Q: What does r²SCAN+rVV10 give for the (11-1) surface of TaNb5C4 [C2/m]?
A: The WF is 3.47 eV.

Task: estimate the r2SCAN result for Co4SnSb12 [Im-3, cubic].
Answer: theoretical density 7.90 g/cm³, energy above the lowest-energy combination of other phases 86 meV/atom, crystal binding energy relative to isolated atoms 3.15 eV atom⁻¹ and density of states at the Fermi level 0.36 per eV per atom

Q: What does HSE06 give for LiGe3AsTe5 [Cm]?
A: The calculated minimum direct band gap is 0.60 eV and the calculated band gap with SOC is 0.29 eV.

Task: estimate the r2SCAN result for Zr5Sb4 [P6_3/mcm, hexagonal].
Answer: formation energy from the elements -0.77 eV atom⁻¹

Task: estimate the r2SCAN result for Ba24Ge7TaO40 [I-4m2, tetragonal].
Answer: formation energy from the elements -2.75 eV atom⁻¹

Task: estimate the r²SCANh result for BiMg16In7P8N32 [Cm, monoclinic].
Answer: atomic volume 11.9 Å³ per atom

Q: What does r2SCAN give for a (-311)-oriented surface of Hf2ON2 [P1, triclinic]?
A: The γ_surf is 1.53 J m⁻².

Task: estimate the r2SCAN result for BaLaGaO4 [P2_12_12_1, orthorhombic].
Answer: formation energy from the elements -2.99 eV atom⁻¹

Q: What does HSE06, as a correction to r²SCAN+rVV10 give for a (001)-oriented surface of BaSn3S4 [P2_1/m, monoclinic]?
A: The ionisation energy (IE) of the most stable crystal face calculated with HSE06 is 4.62 eV and the EA (HSE06) is 3.54 eV.

Task: estimate the r2SCAN result for BaY2Se4 [Pnma, orthorhombic].
Answer: r2SCAN electronic dielectric constant 6.11

Q: What does HSE06 give for La3CuGeSe7 [P63]?
A: The calculated VBM–CBM gap is 2.18 eV.
As measured, it has a band gap of 2.0 eV (hexagonal, approximate value).

Task: estimate the r²SCAN+rVV10 result for In15GaSb16 [Cm, monoclinic].
Answer: atomic volume 34.4 Å³ per atom

Task: estimate the r2SCAN result for GdClF2 [Cmcm].
Answer: theoretical density 5.84 g/cm³, energy above the lowest-energy combination of other phases -2 meV/atom and crystal binding energy relative to isolated atoms 5.58 eV atom⁻¹

Task: estimate the r²SCAN+rVV10 result for orthorhombic GeS [Pnma].
Answer: E_exf per unit area 29.7 meV/Å² and E_exf (no vdW term) 12.55 meV/Å²

Task: estimate the r2SCAN result for CuSn4S8 [F-43m, cubic].
Answer: compression modulus 58 GPa

Q: What does r2SCAN give for Bi2Ta3S6 [P6_3/mcm, hexagonal]?
A: The net spin moment is 0.00 Bohr magnetons per atom.